DFT results

| Formula | Case | Method | Remark | Φn (P pointing away from the interface) [eV] | n-type Schottky barrier with polarisation pointing towards the interface [eV] | Hole Schottky barrier height with polarization pointing away from the interface [eV] | p-type SBH (polarization into the interface) [eV] |
|---|---|---|---|---|---|---|---|
| a shorted capacitor of wurtzite AlN (0001) between Rh(001) electrodes | 8 cation planes thick, fcc Rh strained to fit the film, abrupt single-domain model | TASK on r2SCAN+rVV10 geometries | the same calculation in HSE06 missed its lab check | 4.17 | 4.10 | 1.84 | 1.92 |
| (0001)-oriented wurtzite AlN between short-circuited niobium-terminated NbN(111) electrodes | 8 cation planes thick, rock-salt NbN strained to fit the film, abrupt single-domain model | r2SCAN+rVV10 | the same calculation in HSE06 missed its lab check; an electrode reconstructed | 2.78 | 2.25 | 2.14 | 2.66 |
| a shorted capacitor of tetragonal (P4mm) BaTiO3 (001) between RuO2-ended SrRuO3(001) electrodes | 17 cation planes thick, ending in BaO, cubic perovskite SrRuO3 strained to fit the film, abrupt single-domain model, with La in place of all the outermost cations at its top interface, polarized away from the top interface | LDA on r2SCAN+rVV10 geometries | the same calculation in HSE06 missed its lab check; sensitive to spin; a band edge is near the Fermi level in r2SCAN+rVV10, so carriers may spill into the film | 0.17 | -0.07 | 1.61 | 1.84 |
| MFM capacitor at 0 V (ferroelectric: Pca21 Hf0.5Zr0.5O2 (001), both electrodes: Co-terminated CoSi2 (001)) | 8 cation planes thick, ordered alloy, fluorite-type CoSi2 strained to fit the film, abrupt single-domain model, polarization counted from cubic fluorite | PBEsol in Quantum ESPRESSO on r2SCAN+rVV10 geometries | the same calculation in HSE06 missed its lab check; the electrode is strained by up to 5.1% | 1.38 | 2.46 | 2.69 | 1.61 |
| a shorted capacitor of polar (Pca21) Hf0.5Zr0.5O2 (001) between W(110) electrodes | 8 cation planes thick, ordered alloy, bcc W strained to fit the film, abrupt single-domain model, polarization counted from cubic fluorite, with La in place of all the outermost cations and 1/2 O removed for each outermost cation at its top interface, polarized toward the top interface | r2SCAN+rVV10 | the same calculation in HSE06 missed its lab check | 1.49 | 1.54 | 3.11 | 3.06 |
| a shorted capacitor of polar (Pca21) Hf0.5Zr0.5O2 (001) between Hf-ended HfN(111) electrodes | 8 cation planes thick, ordered alloy, rock-salt HfN strained to fit the film, abrupt single-domain model, polarization counted from cubic fluorite | spin-polarized r2SCAN+rVV10 on geometries relaxed without spin | the same calculation in HSE06 missed its lab check; the electrode is strained by up to 5.3%; the film became distorted at an interface | 0.86 | 0.53 | 3.72 | 4.05 |
| Nb(110)/wz-Al0.67Sc0.33N(0001)/Nb(110) heterostructure under short-circuit conditions | 8 cation planes thick, ordered alloy with zigzag chains of the rarer cation, bcc Nb strained to fit the film, abrupt single-domain model | PBEsol on r2SCAN+rVV10 geometries | the same calculation in HSE06 missed its lab check; the electrode is strained by up to 5.1% | 0.58 | 0.66 | 2.24 | 2.15 |
| Mo(111)/wz-Al0.86Sc0.14N(0001)/Mo(111) heterostructure under short-circuit conditions | 8 cation planes thick, ordered alloy with zigzag chains of the rarer cation, bcc Mo strained to fit the film, abrupt single-domain model | RPBE on r2SCAN+rVV10 geometries | the same calculation in HSE06 missed its lab check; the electrode is strained by up to 5.8% | 1.53 | 1.29 | 1.98 | 2.22 |